{"formula": "*CH3OH → *CH2OH + *H on Ir(111) predosed with oxygen to 9.7 atoms nm⁻²", "case": "1.03 nm² cell", "xc": "harmonic transition-state theory on rev-vdW-DF2", "remark": "this method missed its lab check on clean surfaces' barriers; the layer rearranges into a higher form than its reference, and a lower one may exist; the barrier may be too high, as the path starts above the reactants' lowest state; the search may have missed a lower arrangement of the layer", "200 °C forward rate constant, log10(k/s⁻¹)": 0.6, "300 °C forward rate constant, log10(k/s⁻¹)": 2.7, "400 °C forward rate constant, log10(k/s⁻¹)": 4.3, "log10 of the reverse rate constant in s⁻¹ at 300 °C, per site at unit coverages": 8.0}
{"formula": "the reaction cyclo[C(CH3)(O)CHCHCHCH]* → cyclo[C(CH3)(O)CHCCHCH]* + H* on Rh(100)", "xc": "harmonic transition-state theory on RPBE//rev-vdW-DF2", "200 °C forward rate constant, log10(k/s⁻¹)": 4.1, "300 °C forward rate constant, log10(k/s⁻¹)": 5.7, "400 °C forward rate constant, log10(k/s⁻¹)": 6.9, "log10 of the reverse rate constant in s⁻¹ at 300 °C, per site at unit coverages": 9.2}